First-principles data

crystal; space group; case; theory; remark; result
HfSiO₄ (hafnium(IV) silicate); I4₁/amd; H–vacancy complex (Hᵢ–V(O)), most favourable atomic arrangement for each defect charge; DD-r2SCAN; not checked against measurements; "relaxation volume ΔV_rel of the -3 charge state, Fermi energy at the valence band edge 4.8 Å³; relaxation volume ΔV_rel of the -3 charge state, Fermi energy at the conduction band edge -6.8 Å³; sensitivity of the defect formation energy to biaxial tensile strain in the (001) plane, charge state -3, electron chemical potential at the VBM -19 meV/%; rate of change of the formation energy with uniaxial-stress tensile strain along [100], q = -3, Fermi energy at the valence band edge, lowest value over orientations -45 meV/%; max ∂E_form/∂ε for [100] uniaxial stress, tension positive, maximum taken over orientations, charge state q = -3, ε_F = VBM 27 meV/%"
gas-phase dissociative ionization e⁻ + BH3(thf) → BH3⁺ + THF + 2 e⁻; -; thf: tetrahydrofuran; B2GP-PLYP-D3(BJ)//ωB97X-D3(BJ); not checked against measurements; 0 K thermochemical threshold energy 12.67 eV
reaction Si(CH3)2(OC(CF3)(CHC(CF3)(O)))* → hfac* + Si(CH3)2* on Ir(111); -; hfac: hexafluoroacetylacetonate; harmonic transition-state theory on optB88-vdW//rev-vdW-DF2; the same calculation in rev-vdW-DF2 missed its lab check on barriers; "lg(k_fwd/s⁻¹) at 200 °C 6.8; lg(k_fwd/s⁻¹) at 300 °C 8.1; lg(k_fwd/s⁻¹) at 400 °C 9.0; log10 of the site-normalized backward rate constant in s⁻¹ at unit coverages, 300 °C 10.8"
alpha-quartz silicon(IV) oxide; P3₂21; F–F complex (F(O)–F(O)), charge +1, spin 1/2, about C1 symmetry, nucleus: Si with 2 O at 1.58 Å and 2 F at 1.59 to 1.86 Å, 2.84 Å from the atom with the most spin; HSE06; "this charge is never the stable one; the isotropic part lacks core polarization"; "²⁹Si a_iso -139 MHz; ²⁹Si anisotropic hyperfine parameter b (with A∥ = a + 2b) -14.2 MHz"
exchange reaction HfCl₄(g) + AlH(CH₃)₂(g) → HfHCl₃(g) + Al(CH₃)₂Cl(g); -; -; ωB97X-D3(BJ); -; "new Hf–H bond length in the first product 1.83 Å; first-product Mayer bond order for the newly created Hf–H bond 0.98; q_Hf (Hirshfeld, product 1) 0.66 e; d(Al–Cl) of the new bond in the second product 2.11 Å; second-product Mayer bond order for the newly created Al–Cl bond 1.14; charge on the aluminum centre in the second product by Hirshfeld partitioning 0.58 e"
formation of HfI₃ and HI from HfI₄ and a free H atom via gas-phase abstraction; -; -; transition-state theory with Eckart tunneling on ωB97M-V//ωB97X-D3(BJ); "not checked against measurements; a lower saddle may exist; part of the path wasn't followed, so the barrier may be higher; strong spin-orbit coupling is left out"; "log₁₀ reaction probability per collision (100 °C, high-pressure limit) -6.5; log₁₀ reaction probability per collision (200 °C, high-pressure limit) -5.2; log₁₀ reaction probability per collision (300 °C, high-pressure limit) -4.4; log₁₀ reaction probability per collision (400 °C, high-pressure limit) -3.9"
the reaction Rh(cyclo[CH2CH2CHCHCH2CHCHCH])(EtCp)* → Rh(EtCp)* + cyclo[CH2CH2CHCHCH2CHCHCH]* on Rh(211); -; -; harmonic transition-state theory on rev-vdW-DF2; "this method missed its lab check on barriers; close to its periodic image, so may depend on the cell's size; the barrier may be far too high, as the path may not begin at the reactant's lowest pose"; "lg(k_fwd/s⁻¹) at 200 °C 4.5; lg(k_fwd/s⁻¹) at 300 °C 6.0; lg(k_fwd/s⁻¹) at 400 °C 7.1; log10 of the site-normalized backward rate constant in s⁻¹ at unit coverages, 300 °C -2.5"
gas-phase reaction ZrEt4 + NH3 → ZrEt3(NH2) + C2H6; -; -; transition-state theory on CCSD(T)//PBE0-D3(BJ); "not checked against measurements; the barrier from the reactants' complex may be much higher"; "log10 of the reaction frequency per molecule (s⁻¹) in 100 Pa of co-reactant at 200 °C -1.1; log10 of the reaction frequency per molecule (s⁻¹) in 100 Pa of co-reactant at 300 °C -0.6; log10 of the reaction frequency per molecule (s⁻¹) in 100 Pa of co-reactant at 400 °C -0.3"